DFT results

crystal & symmetry & theory & result \\
\hline
CuYBaO3 & P2_1/m & r2SCAN & density 5.30 g/cm³; energy above competing phases 57 meV/atom; cohesive energy 5.75 eV/atom \\
Mn4Os2Zn2C & P4/mmm & r2SCAN & energy of formation 0.0 eV per atom \\
GaTi2Si & I4_1md & r2SCAN & energy of formation -0.6 eV per atom \\
Ru3Fe & P-6m2 & r2SCAN & shear modulus 149 GPa; Young's modulus 378 GPa \\